r2SCAN+rVV10 run on Si(100)-(2×1), with one F on each dimer atom, Cl atom (bonded to Mo; one of 2 alike) of intact adsorbed MoO2Cl2, coverage 0.85 per nm² (remark: a bond of the surface opens) finished: Cl–Mo bond length = 2.26 angstrom, height along the surface normal, measured from the adsorbate-free slab's topmost heavy atom = 1.6 angstrom
DFT-r2SCAN run on amorphous In-Ga-Zn oxide (In:Ga:Zn = 2:1:1), In atom (bonded to 5 O at 2.02 to 2.27 Å), defect-free, quenched sample 4 (remark: such values missed their lab check, which had only other elements; a learned potential made the glass) finished: ¹¹⁵In nuclear quadrupole coupling constant (C_Q) = -198 MHz, η (EFG) = 0.84
DFT-r2SCAN run on amorphous oxide with a metal composition of In:Ga:Zn = 1:1:2, O atom (bonded to 2 Ga and 1 Zn; to 1 In and 2 Ga without the defect; 2.55 Å from the defect) at interstitial H (charge +1; as a hydroxyl; nearest metals In at 2.5 Å, In at 2.6 Å, Zn at 2.7 Å, In at 2.8 Å and Zn at 2.8 Å) (remark: not checked against measurements; a learned potential made the glass; without the cell's charged background, about 0.2 eV higher per unit of positive charge; with the core hole its sign may differ) finished: O 1s XPS binding energy shift (initial-state approximation) referenced to the mean of all O sites in the defect-free film = 0.28 eV, defect-induced initial-state shift in the O 1s binding energy of the same atom = -0.07 eV
transition-state theory on optB88-vdW//r2SCAN+rVV10 run on non-crystalline Ta2O5 with 4.7 surface OH groups per square nanometer, reaction Ru(tmm)(CO)3 → Ru(tmm)(CO)2* + CO (Ru(tmm)(CO)3 = tricarbonyl(trimethylenemethane)ruthenium) at a full inhibitor layer of acetylacetone (enol) (bound by Hacac + OH* → C5H7O2* + H2O; 3.1 per nm²), 1.27 nm² supercell, gas pressure 10 Pa (remark: not checked against measurements; an unconfirmed saddle; one patch of a glass that a learned potential made; the slab has a lower form; with estimated vibrations) finished: log10 of the site-normalized net reaction rate in s⁻¹ at 150 °C, with competing channels neglected = -13.8, log10 of the site-normalized net reaction rate in s⁻¹ at 250 °C, with competing channels neglected = -11.3, log10 of the site-normalized net reaction rate in s⁻¹ at 350 °C, with competing channels neglected = -9.6
dielectric-dependent r2SCAN hybrid on r2SCAN geometries run on AlAs [F-43m], 90° Shockley partial, Burgers vector 1/6⟨112⟩, line along ⟨110⟩, glide plane (111), core structure: glide set, with the single-period reconstruction, dipole array with cores 20 Å apart (remark: the same calculation in r2SCAN missed its lab check; the cell has little or no gap, so it may not be converged; an electronic state is unsure) finished: average excess core energy per unit length of the Al and As cores over the most stable r2SCAN structure = 0.048 eV/Å
ωB97M-V/C-PCM//B3LYP-D4 run on cleavage of the Zr–O bond by H3PO4 in water for the ZrF3-OZr(OH)3 cluster model of ZrO2, 3 additional explicit H₂O, etchant at 1 mol L⁻¹, path starting with binding of the new group at the metal center (remark: this method missed its lab check; the metal has fewer neighbors than in many solids, so may react far more easily than its film; the metal may hold too few waters; ωB97M-V's barriers on metals are below measured ones; forms with a further bridge, which can be much lower, were left out) finished: ΔG‡(25 °C, largest rise from reactants or any earlier minimum) = 76.3 kJ mol⁻¹, log10 of the Eyring rate constant per bond (s⁻¹) at 25 °C and 1 M etchant = -0.6
HISS run on beta-Ga2O3, point defect C_O, O site surrounded by 3 Ga atoms averaging 1.91 Å away, m_tot(q = +3) = 1 μB, m_tot(q = +2) = 0 μB, q = +2 not in its ground-state configuration (remark: it has rearranged away from the named sites; one charge is never the lowest (negative U)) finished: configuration-coordinate difference ΔQ between the q = +3 and q = +2 equilibrium geometries = 4.60 amu^½ Å, maximum atomic displacement between charge states +3 and +2 = 0.36 angstrom
RPBE//r2SCAN+rVV10 run on hydroxylated monoclinic ZrO2(-111), with 2.3 terminal OH, 2.3 bridging OH and 2.3 H2O per nm², etch step *Zr + *OH + HBr(g) → *Zr-Br + H2O(g) (HBr turning OH into H2O), periodic slab with a lateral area of 1.33 nm² (remark: not checked against measurements; no saddle was found) finished: effective activation energy Ea,eff (largest rise from any state to any subsequent state, desorption included) = 0.40 eV
PBE0-D3(BJ)/SMD//B3LYP-D4 run on the aqueous oxidation of the Ga-P bond of Ga(OH)2(H2O)-PH2 (a cluster model of GaP) by HO2⁻, 3 further explicit waters, etchant at 1 mol/L, multistep oxidation (remark: this method missed its lab check; B3LYP-D4 and ωB97M-V disagree, so the saddle may be misplaced; the metal has fewer neighbors than in many solids, so may react far more easily than its film; the metal may hold too few waters; ωB97M-V's barriers on metals are below measured ones) finished: ΔG‡(25 °C, largest rise from reactants or any earlier minimum) = 88.7 kJ mol⁻¹, log10 of the Eyring rate constant per bond (s⁻¹) at 25 °C and 1 M etchant = -2.7
DFT-PBEsol run on wurtzite AlN with Mg on 16.7% of the cation sites and Hf on 16.7% of the cation sites, (0001) film at +3% biaxial strain, one quasi-random Al32Mg8Hf8N48 cell (remark: not checked against measurements) finished: piezoelectrically stiffened longitudinal sound velocity along the c axis = 6.99 km s⁻¹
r2SCAN on HSE06 geometries run on ZnGaInO4 [P2/m], W_In-V_In complex, Ga and Zn ordered in rows, charge +2, spin 1, on the In site with 6 O at a mean 2.19 Å and the In site with 6 O at a mean 2.19 Å, about C2 symmetry, nucleus: In with 6 O at 2.13 to 2.21 Å, 2.19 Å from the atom with the most spin (remark: the isotropic part lacks core polarization) finished: Fermi contact hyperfine parameter a of ¹¹⁵In = -95.9 MHz, ¹¹⁵In anisotropic HF coupling A_aniso (A∥ = A_iso + 2A_aniso) = 1.29 MHz
r2SCAN on r2SCAN+rVV10 geometries run on (111) face of TiN with a full O adlayer, one-third H-capped, occupying the positions of the missing next N layer, O atom (in HO2; bonded to O, and to Ti of the surface) of reacted O2 (turned into HO2 (with H from the slab, on Ti)), 1.08 nm⁻² coverage (remark: an idealized termination; other products may be lower) finished: Q_Bader of O (ground state) = -0.51 e, QTAIM charge of O in the presence of the core hole, including the hole's charge = -0.41 e, Bader electrons gained by the adsorbate upon core-hole creation (overestimates the charge transfer) = 0.94
transition-state theory on optB88-vdW//r2SCAN+rVV10 run on clean Ru(0001), hexanethiol adsorbed, lateral cell area: 1.01 nm² (remark: not checked against measurements) finished: Arrhenius parameter Ea of molecular desorption at 250 °C = 1.92 eV, log10 of the molecular desorption rate constant in s⁻¹ at 150 °C = -4.2, log10 of the molecular desorption rate constant in s⁻¹ at 250 °C = 0.2, log10 of the molecular desorption rate constant in s⁻¹ at 350 °C = 3.2, log10 of the molecular desorption rate constant in s⁻¹ at 450 °C = 5.3
PBE0-D3(BJ)//ωB97X-D3(BJ) run on gas-phase dissociative ionization e⁻ + B(OiPr) → B⁺ + OiPr + 2 e⁻ (remark: not checked against measurements) finished: 0 K thermochemical threshold energy = 14.85 eV
PBE0-D3(BJ)//ωB97X-D3(BJ) run on F⁻ + MoF⁺ ion-pair channel of gas-phase MoF2 under electron impact (remark: not checked against measurements) finished: 0 K thermochemical threshold energy = 9.94 eV
B2GP-PLYP-D3(BJ)//ωB97X-D3(BJ) run on gaseous Ru(acac)(CO), name: (acetylacetonato)(carbonyl)ruthenium (remark: not checked against measurements; a ground state's spin is unsure) finished: adiabatic electron affinity Eea = 1.43 eV
RPBE//r2SCAN+rVV10 run on clean W(110), reaction SiMe2(C2H4CF3)(NMe2) → SiC6H13NF3* + CH3* (SiMe2(C2H4CF3)(NMe2) = (dimethylamino)dimethyl(3,3,3-trifluoropropyl)silane), lateral cell area: 1.13 nm² (remark: not checked against measurements) finished: energy change from isolated reactants to adsorbed products, surface annealed = -0.50 eV
ωB97M-V//ωB97X-D3(BJ) run on gaseous InMe2(SiMe3), name: dimethyl(trimethylsilyl)indium finished: contribution of indium 5p atomic orbitals to the molecular orbital holding the excess electron in the relaxed anion = 61 %, contribution of indium 5s atomic orbitals to the molecular orbital holding the excess electron in the relaxed anion = 14 %, contribution of carbon 2p atomic orbitals to the molecular orbital holding the excess electron in the relaxed anion = 6 %, contribution of hydrogen 1s atomic orbitals to the molecular orbital holding the excess electron in the relaxed anion = 5 %, fraction of the excess-electron orbital not spanned by the occupied free-atom shells at the anion equilibrium geometry = 7 %, RMS orbital radius of the additional electron in the relaxed negative ion = 2.4 angstrom
ωB97M-V//ωB97X-D3(BJ) run on gas-phase ion-pair formation e⁻ + MoCl2(PMe3)2 → MoCl(PMe3)2⁺ + Cl⁻ + e⁻ (remark: not checked against measurements; a ground state's spin is unsure) finished: 0 K thermochemical threshold energy = 6.25 eV
r2SCAN+rVV10 run on OSG network (SiCOH) of composition Si32C16O48H32 whose bridging units are 25% CH2, one NH3 molecule, lowest-energy site in one cell, centered 2.22 Å from the nearest atom of the pristine glass, shortest H–H contact 2.28 Å (remark: not checked against measurements; the glass is a bond-switching model) finished: energy of solution from the gas phase (negative if energetically favourable) = -0.49 eV, zero-point correction to the dissolution energy = 0.06 eV
DFT-r2SCAN run on wurtzite GaN [P63mc], P on N's site next to interstitial H, charge -1, Cs symmetry, local vibrational mode: the 2nd highest of 3 finished: harmonic frequency shift on replacing the defect's hydrogen with deuterium = -370.2 1/cm, harmonic isotopic frequency ratio ω_H/ωD (D substituted for the H atom of the defect) = 1.372
PBE0-D3(BJ)//ωB97X-D3(BJ) run on gas-phase dissociative ionization e⁻ + GeEtCl → GeCl⁺ + C2H5 + 2 e⁻ (remark: not checked against measurements) finished: 0 K thermochemical threshold energy = 9.89 eV
transition-state theory with Eckart tunneling on ωB97M-V//ωB97X-D3(BJ) run on gas-phase reaction CH3CH2SH + Si(CH3)(OSiH3)3 → CH4 + Si(OSiH3)3(SCH2CH3), second reactant: a molecular model of a methyl; surface modeled: a low-k organosilicate (remark: not checked against measurements) finished: log10 per-collision reaction probability (HPL, 100 °C) = -39.1, log10 per-collision reaction probability (HPL, 200 °C) = -32.4, log10 per-collision reaction probability (HPL, 300 °C) = -28.0, log10 per-collision reaction probability (HPL, 400 °C) = -24.8
HSE06 on r2SCAN geometries run on amorphous InGaO_x (In/Ga = 3/1), O atom (bonded to 4 In at 2.10 to 2.43 Å), undefected host, quenched structure no. 1 (remark: such values missed their lab check; a learned potential made the glass; the sign means little, as η is near 1) finished: ¹⁷O quadrupole coupling C_Q (eQV_zz/h) = 3.17 MHz
HSE06 (partly with r2SCAN force constants) + T-matrix and Boltzmann transport run on α-Al2O3, point defect P_Al, 1e20 neutral defects per cm³ at 300 K, in the relaxation time approximation (remark: the same calculation in r2SCAN missed its lab check) finished: frequency below which phonons contribute 50% of κL = 4.1 THz, phonon MFP Λ at κ_cum/κL = 50% = 58 nm
rev-vdW-DF2 run on solid Al(iPr-guan)3, hypothetical molecular crystal isostructural with its indium counterpart, space group P-1, 2 formula units per primitive cell finished: d_avg(Al–N) = 2.037 angstrom, min. intermol. H-H dist. = 2.17 angstrom, shortest intermolecular carbon–hydrogen contact distance = 2.83 angstrom, min. intermol. C-C dist. = 3.64 angstrom
CCSD(T)//ωB97X-D3(BJ) run on gaseous Si2H4, name: disilene (remark: not checked against measurements; spin-contaminated) finished: anion VDE = 1.63 eV
HSE06 + Boltzmann transport with a constant mean free path run on NiTiAs [Pnma], r²SCAN meta-GGA geometry, axes labelled c, a, b from longest to shortest (remark: the same calculation in r2SCAN missed its lab check) finished: Hall carrier concentration nH at 295 K (from the magnitude of the mean RH) = 1.78 ×10²² cm⁻³, Hall mobility at 295 K normalized to a 1 nm mean free path = 1.54 cm2/V·s
PBEsol + Boltzmann transport with a constant mean free path run on 9R Li [R-3m], r2SCAN structure (remark: not checked against measurements) finished: transverse orbital magnetoresistance ratio averaged over three axes for field times mean free path of 100 T nm = 0.92 %, transverse orbital magnetoresistance ratio averaged over three axes for field times mean free path of 1000 T nm = 14 %, longitudinal orbital magnetoresistance Δρ/ρ at Bℓ = 100 T nm, averaged over three axes = 0.059 %, longitudinal orbital magnetoresistance Δρ/ρ at Bℓ = 1000 T nm, averaged over three axes = 1.3 %
r2SCAN+rVV10 run on five-coordinate site of α-AlF3(01-12), ligand transfer F* + SiCl4 → Cl* + SiFCl3, which hands Cl to a top Al atom (originally bonded to 5 F), lateral cell area of 1.92 nm² finished: ZPE correction to the activation energy from the adsorbed state = 0.00 eV, zero-point correction to the apparent activation barrier, measured from the separated reactants = 0.02 eV, change in zero-point energy on adsorption, before reaction = 0.02 eV
LAK on r2SCAN geometries run on amorphous InGaO_x (In/Ga = 1/1), O atom (bonded to 1 In and 3 Ga at 1.92 to 2.19 Å), undefected host, quenched structure no. 1 (remark: such values missed their lab check; a learned potential made the glass; the sign means little, as η is near 1) finished: ¹⁷O quadrupole coupling C_Q (eQV_zz/h) = -1.54 MHz
HSE06 on r2SCAN geometries run on amorphous InZnO_x (In/Zn = 1/3), O atom (bonded to 2 In and 2 Zn; 3.05 Å from the defect) (the higher in coupling of 2 such) at an O vacancy holding one H (charge +1; as H on metal; the missing O was bonded to 1 In and 3 Zn; nearest metals Zn at 2.0 Å, Zn at 2.0 Å, In at 2.4 Å, Zn at 2.4 Å and Zn at 3.2 Å) (remark: such values missed their lab check; a learned potential made the glass) finished: ¹⁷O quadrupole coupling C_Q (eQV_zz/h) = 1.70 MHz